Compound	Space group	Case	Method	Remark	Volume [Å³/atom]
cubic Hf4O	Pm-3m	-	PBEsol	-	17.6
trigonal ordered Cd0.875Zn0.125S	P3m1	-	PBEsol	-	24.0
cubic TaWNbRu	F-43m	-	r2SCAN	-	16.2
orthorhombic Ti3HfC3N	Amm2	-	r2SCAN+D3(BJ)-ATM+SOC	-	10.5
monoclinic AuS (gold monosulfide)	C2/m	-0.75% equibiaxial strain in (100)	LDA	doubtful: it relaxed to a cell whose proportions differ from the given one's by over 8%	19.1
trigonal Hf2Ti3NbN6	P-3m1	-	BEEF-vdW	-	10.6
KLiGeF6	P312	-	PET-MAD-S 1.6 (machine-learned potential)	-	14.3
orthorhombic Al3NPAs	Imm2	[010] axis strained uniaxially by -0.5%	PET-OMat-S (machine-learned potential)	-	17.4